Simulation summary

## SnRhMgSc(1 1 1) surface (space group F-43m)
r²SCAN results
remark: may be polar
surface energy: 1.1 J/m2

## pyrochlore Ti2Lu2O7(1 1 0) surface
r²SCAN results
surface energy: 1.3 J/m2

## Nb2TaB2(1 1 1) surface (space group P4/mbm)
r²SCAN results
surface energy: 3.3 J/m2

## TaSc4N5(3 1 -2) surface (space group C2/m)
r²SCAN results
surface energy: 1.5 J/m2

## MgCa2Te3(01-12) surface (space group P-3m1)
r2SCAN+rVV10 results
surface energy: 0.4 J/m2

## K8CsBr(1 0 7) surface (space group I4/mmm)
r2SCAN+rVV10 results
remark: perhaps lowered by a distortion
surface energy: 0.1 J/m2

## Al2Co(1 1 0) surface (space group Fm-3m), spin-unpolarized
r²SCAN results
surface energy: 1.7 J/m2

## SnRb2Te4(1 0 -2) surface (space group P21/c)
r2SCAN+rVV10 results
surface energy: 0.2 J/m2

## NF3(11-20) surface (space group P63mc)
r2SCAN+rVV10 results
surface energy: 0.1 J/m2

## AlCdCsAs2(1 1 0) surface (space group Pnma)
r2SCAN+rVV10 results
surface energy: 0.6 J/m2

## Si2C (space group P43212), (113) surface
r²SCAN results
remark: may be polar
surface energy: 1.8 J/m2

## Cs2TlAs3P4 (space group Cc), (10-1) surface
r2SCAN+rVV10 results
surface energy: 0.2 J/m2

## PtB5P7O26(0 0 1) surface (space group P2)
r²SCAN results
surface energy: 0.8 J/m2

## W2Si3O12(0 0 1) surface (space group Pbcn)
r²SCAN results
surface energy: 0.9 J/m2

## HBO2(1 -2 0) surface (space group P1)
r²SCAN results
surface energy: 0.3 J/m2

## HfTiN2 (space group P4/mmm), (110) surface
r²SCAN results
surface energy: 1.6 J/m2

## CdCs2GeTe4(1 1 -1) surface (space group C2/c)
r2SCAN+rVV10 results
remark: perhaps lowered by a distortion
surface energy: 0.3 J/m2

## Co2LaCaH6(1 1 1) surface (space group Fm-3m)
r²SCAN results
surface energy: 0.7 J/m2

## Ni2YSi2(1 0 4) surface (space group I4/mmm), spin-unpolarized
r²SCAN results
surface energy: 1.7 J/m2

## Co4Rh2O9 (space group P-3c1), (10-14) surface, no spin
r²SCAN results
surface energy: 2.3 J/m2

## K2Ba6Cd7Sn9Ge30 (space group R3), (11-20) surface
r2SCAN+rVV10 results
surface energy: 0.8 J/m2

## CuBa(0001) surface (space group P63/mmc)
r2SCAN+rVV10 results
surface energy: 0.3 J/m2

## Bi2Mg2Ba(1 0 0) surface (space group Pnma)
r²SCAN results
surface energy: 0.5 J/m2

## Al2Be3GeSe4(2 0 -1) surface (space group C2)
r2SCAN+rVV10 results
surface energy: 0.7 J/m2